hydroxylated α-cristobalite SiO2(101) (single silanols, 4.9 OH/nm²), band of the O-C stretch of CH3 bonded to O (the 3rd highest in wavenumber of 3 such; one mode per cell) at the reacting site before the step O-Hf(OMe)3* + H2S → O-Hf(OMe)2(SH)* + MeOH (earlier: Hf(OMe)4 monomer binds at O-H and loses OMe as MeOH), cell area 1.6 nm²; GGA-PBEsol (remark: such values missed their lab check in r2SCAN+rVV10); harmonic frequency: 1067 cm⁻¹
2H-MoS2, (C_{S}–C_{S}) defect complex, 2H polytype, at the measured lattice, charge -2, D3h symmetry, local vibrational mode: the highest of 4, shared by the defect's C and C; r²SCAN; harmonic vibrational frequency: 716 cm⁻¹; harmonic frequency with both ¹²C atoms of the defect replaced by ¹³C: 690 cm⁻¹
GaN, (Fe_{Ga}–P_{N}) defect complex, charge -1, Cs symmetry, local vibrational mode: the highest of 3, mainly a stretch of Ga-P, in a phonon gap; HSE06 at r2SCAN's lattice (remark: its lab check passed, but had no case like this); harmonic vibrational frequency: 477 cm⁻¹
hydroxylated α-Al2O3(0001), with 15.3 bridging OH per nm², band of the bend of OH bonded to two Al (the highest in wavenumber of 3 such; one mode per cell) at the reacting site after the step O-SiMe3* + TiCl4 → O-TiCl3* + SiMe3Cl (earlier: SiMe3(NMe2) binds at O-H and loses NMe2 as HNMe2), 1.4 nm² cell; r2SCAN+rVV10 (remark: such values missed their lab check in r2SCAN+rVV10; the product may have lower forms); harmonic frequency: 952 cm⁻¹; harmonic band position after H → D exchange: 731 cm⁻¹
H–Si(100)(2×1) with one Si–H bond per dimer atom, band of the skeletal bend at Si bonded to C, two O and Si (the 2nd highest in wavenumber of 3 such; one mode per cell) at the reacting site after the step Si-H* + SiPh(OMe)3 → Si-SiPh(OMe)2* + MeOH, cell area 1.2 nm²; GGA-PBEsol (remark: the product may have lower forms); harmonic frequency: 415 cm⁻¹
zinc-blende AlAs (F-43m), C on As's site next to a vacancy of As, charge +2, Cs symmetry, local vibrational mode: the 7th highest of 8, in a phonon gap; r²SCAN (remark: its lab check passed, but had no case like this; the structure may be metastable in r2SCAN); harmonic vibrational frequency: 264 cm⁻¹; harmonic wavenumber ν̃ with the defect's carbon-12 atom replaced by carbon-13: 263 cm⁻¹
clean Ru(0001) surface, band of the torsion of CH3 bonded to three Ru (2 modes per cell) at the reacting site before the step AlMe2* → AlMe* + Me* (earlier: AlMe3 monomer dissociates at its bond to Me), cell area 1.0 nm²; rev-vdW-DF2 (remark: such values missed their lab check in r2SCAN+rVV10; one Me had left the Al atom beforehand, which the equation doesn't show; other bonds also changed, which the equation doesn't show); intensity-weighted average harmonic wavenumber: 465 cm⁻¹
polar orthorhombic HfO2 (Pca21), (N_{O}–N_{O}) defect complex, charge +3, at a 3-fold site of O and a 4-fold site of O, C1 symmetry, local vibrational mode: the only one, mainly a stretch of N-N; HSE06 at r2SCAN's lattice (remark: its lab check passed, but had no case like this); harmonic vibrational frequency: 2036 cm⁻¹
NH2/NH-terminated β-Si3N4(0001) (6.0 NH2 nm⁻², 6.0 NH nm⁻²), band of the bend of CH bonded to two C (the 6th highest in wavenumber of 9 such; one mode per cell) at the reacting site after the step N-H* + SiPh(OMe)3 → N-SiPh(OMe)2* + MeOH, cell area 1.5 nm²; r2SCAN+rVV10 (remark: such values missed their lab check in r2SCAN+rVV10; the product may have lower forms); harmonic frequency: 933 cm⁻¹; harmonic band position after H → D exchange: 761 cm⁻¹
clean Ir(111) surface, band of the rock of CH3 bonded to Pt (6 modes per cell) at the reacting site after the step Pt(MeCp)Me3 → C9H15Pt* + H* (Pt(MeCp)Me3 dissociates at a C-H bond of the ring's methyl), cell area 1.0 nm²; rev-vdW-DF2 (remark: such values missed their lab check in r2SCAN+rVV10; the product may have lower forms); intensity-weighted average harmonic wavenumber: 843 cm⁻¹
cubic Y2O3 (Ia-3), N on O's site next to N on O's site, charge +4, C1 symmetry, local vibrational mode: the only one, mainly a stretch of N-N; HSE06 at r2SCAN's lattice (remark: its lab check passed, but had no case like this); harmonic vibrational frequency: 2331 cm⁻¹
GaP, (Si_{Ga}–Te_{P}) defect complex, charge 0, C3v symmetry, local vibrational mode: the 2nd highest of 3, mostly of atoms other than the defect's Si, 2-fold degenerate, in a phonon gap; PBEsol at r2SCAN's lattice (remark: its lab check passed, but had no case like this); harmonic vibrational frequency (64-site supercell, single k-point): 310 cm⁻¹
A-type La2O3, (N_{O}–Vac_{La}) defect complex, charge +4, at a 4-fold site of O, C1 symmetry, local vibrational mode: the 5th highest of 6, mostly of atoms other than the defect's N; r²SCAN (remark: its lab check passed, but had no case like this); harmonic vibrational frequency: 728 cm⁻¹; harmonic frequency ω with nitrogen-15 substituted for the defect's nitrogen-14 atom: 726 cm⁻¹
AlN, (Si_{Al}–Zr_{Al}) defect complex, charge 0, C1 symmetry, local vibrational mode: the only one, mainly a stretch of N-Si; RPBE at r2SCAN's lattice (remark: may lie within the host's longitudinal optical band); harmonic vibrational frequency: 912 cm⁻¹
(2×1)-reconstructed Si0.75Ge0.25(001) surface terminated with hydrogen except at the reaction site, band of the antisymmetric deformation of SiH3 bonded to Si (4 modes per cell) at the reacting site after the step Si2H6(g) → SiH3* + SiH3* (at the two atoms of one dimer (bare Si and bare Si)), cell area 2.4 nm²; rev-vdW-DF2 (remark: the product may have lower forms); intensity-weighted average harmonic wavenumber: 904 cm⁻¹
cubic BAs, (Si_{B}–H_{i}) defect complex, charge 0, C3v symmetry, local vibrational mode: the 4th highest of 4, mostly of atoms other than the defect's H, in a phonon gap; r²SCAN (remark: its lab check passed, but had no case like this); harmonic vibrational frequency: 378 cm⁻¹; harmonic vibrational frequency with silicon-30 substituted for silicon-28 at a site 1.53 Å from the defect's hydrogen atom: 368 cm⁻¹
3C-SiC, C_{i}, 3C polytype, charge 0, D2d symmetry, local vibrational mode: the 2nd highest of 2, 2-fold degenerate; HSE06 at r2SCAN's lattice (remark: the ground state's spin is unsure); harmonic vibrational frequency: 1039 cm⁻¹
clean Mo(110) surface, band of the symmetric Mo-C stretch of CH3 bonded to three Mo (one mode per cell) at the reacting site after the step Pt(MeCp)Me3 → Pt(MeCp)Me2* + Me*, cell area 1.1 nm²; r2SCAN+rVV10 (remark: such values missed their lab check in r2SCAN+rVV10; other bonds also changed, which the equation doesn't show; the product may have lower forms); harmonic frequency: 415 cm⁻¹; harmonic band position after H → D exchange: 390 cm⁻¹
amorphous InGaZnO4 slab bearing 6.9 OH per square nanometer of surface, band of the bend of OH bonded to Ga (one mode per cell) at the reacting site before the step O-H* + O-Si(SiCl3)Cl2* → (O)2Si(SiCl3)Cl* + HCl (earlier: Si2Cl6 binds at O-H and loses Cl as HCl; SiCl3 = trichlorosilyl), cell area 1.2 nm²; r2SCAN+rVV10 (remark: such values missed their lab check in r2SCAN+rVV10; one small patch, and a learned potential made the glass); harmonic frequency: 864 cm⁻¹
ordered Hf0.5Zr0.5O2 (Pc), (C_{O}–Y_{Hf}) defect complex, polar orthorhombic phase, Hf and Zr in alternate (001) planes, charge -1, at a 4-fold site of O, C1 symmetry, local vibrational mode: the only one, an asymmetric Zr-C-Hf stretch; RPBE at r2SCAN's lattice (remark: its lab check passed, but had no case like this); harmonic vibrational frequency: 834 cm⁻¹
ZnO, (Na_{Zn}–S_{O}) defect complex, charge +1, C1 symmetry, local vibrational mode: the highest of 3 found about its light atoms, mainly a stretch of O-S; r²SCAN (remark: its lab check passed, but had no case like this); harmonic vibrational frequency: 644 cm⁻¹; vibrational frequency in the harmonic approximation with the defect's sulfur-32 replaced by sulfur-34: 639 cm⁻¹; ω_harm (¹⁶O→¹⁸O, one O at 1.72 Å from defect S): 622 cm⁻¹
MgO, (Al_{Mg}–B_{Mg}) defect complex, charge +1, Cs symmetry, local vibrational mode: the 3rd highest of 3; HSE06 at r2SCAN's lattice (remark: its lab check passed, but had no case like this); harmonic vibrational frequency: 798 cm⁻¹
zinc-blende GaAs (F-43m), S on As's site next to interstitial H, charge 0, C3v symmetry, local vibrational mode: the 4th highest of 4, 2-fold degenerate; r²SCAN (remark: may lie within the host's longitudinal optical band); harmonic vibrational frequency: 291 cm⁻¹
clean Rh(111) surface, band of the antisymmetric C-H stretch of CH3 bonded to two Rh (one mode per cell) at the reacting site after the step OMe* → O* + CH3* (earlier: OMe is adsorbed alone), cell area 1.0 nm²; GGA-PBEsol (remark: such values missed their lab check in r2SCAN+rVV10; the product may have lower forms); harmonic frequency: 3004 cm⁻¹